According to DFT-HSE06, Ti6MnP2 in P-62m, no. 189 has a density of states N(E) averaged over approximately EF ± 0.2 eV of 0.794 states/eV per atom.
According to DFT-PBEsol, Ta4C2SbAs in P-6m2, no. 187 has a density of states N(E) averaged over approximately EF ± 0.4 eV of 0.371 states/eV per atom.
At the SevenNet-0+D3(BJ) (machine-learned potential) level, the anticotunnite lithium sulphide (010) surface (3.8 Å thin film) shows a surface energy per unit area of 0.73 J m-2.
At the PET-MAD-S 1.6 (machine-learned potential) level, As substituting for Be in Be2Hf in P6/mmm (1 in 24) shows a ΔE_sub of -2.29 eV.
According to rev-vdW-DF2, La8Ir3Te4Se in R-3m, no. 166 has a density of states N(E) averaged over approximately EF ± 0.4 eV of 0.675 states/eV per atom.
According to LDA (VWN), MnCrPt6 in P4/mmm, no. 123 has a calculated bandgap of 0.00 eV.
According to MACE-MPA-0 (machine-learned potential), the Ga2AlAs3 (010) surface in Cc, no. 9 (6.9 Å thin film) has a surface energy per unit area of 0.55 J m-2.
At the r²SCAN+SOC level, a F-on-C substitution (FC) in Hf4GaGeC2 in P-6m2, no. 187 (1 in every 8 substituted) shows a density of states N(E) averaged over approximately EF ± 0.4 eV of 0.333 states/eV per atom.